NbMo4 (010) (space group Fmmm) (6.7-Å-thick slab) was studied in LDA, where its E_vac − EF equals 4.61 eV. The (100) surface of La2ScTe2S2 (space group I4/mmm) (7.2 Å film) was studied in r2SCAN+D3(BJ)-ATM, where its E_vac − EF equals 3.07 eV.